Simulation summary

Compound  System  Theory  Remark  Result
zincblende gallium arsenide  V_As-Cu_Ga pair, charge-state-specific ground-state geometry  r2SCAN  -  min eig(Pij), elastic dipole tensor, q = -1, EF − E_VBM = 0 (positive for expansion) -12.6 eV; intermediate principal double-force moment of the defect (elastic dipole, positive = expansive), charge -1, Fermi level at the top of the valence band -5.8 eV; maximum eigenvalue of the elastic dipole tensor Pij for q = -1 and EF = E_VBM (positive = expansive) -2.6 eV
polar orthorhombic (Pca21) ZrO2 with Ce on 6.25% of the cation sites  (111) film at +3% biaxial strain, one quasi-random Zr30Ce2O64 cell, uniform polarization reversal with the polar and spacer layers swapping roles  r2SCAN  not checked against measurements  ΔE between final and initial polarization states, E_final − E_initial, with dopants kept on their original sites 0.0 meV per formula unit; c-axis spontaneous polarization, half the polarization change on switching 36.0 μC/cm²